{"formula": "Li2Sn", "sg": "Cmcm", "xc": "r2SCAN", "shear modulus [GPa]": 26, "Young's modulus [GPa]": 63}
{"formula": "GeMo2O8", "sg": "P2/c", "xc": "HSE06", "calculated least direct gap [eV]": 4.04, "calculated band gap with spin-orbit coupling [eV]": 3.91, "density [g/cm³]": 5.32, "energy above competing phases [meV/atom]": 110}
{"formula": "La3Cu3Zn", "sg": "Cmcm", "xc": "r2SCAN", "net magnetic moment [μB per atom]": 0.0}
{"formula": "SrCa2V2O8", "sg": "R-3", "xc": "r²SCAN+U", "volume [Å³ per atom]": 13}